First-principles data

Q: What does MS0 give for NbTi5C2 (space group No. 6) (remark: doubtful: it includes the strain energy of another functional's geometry)?
A: The energy of mixing from Nb3C and Ti3C in the Pmmn structure is 2.357 meV/atom.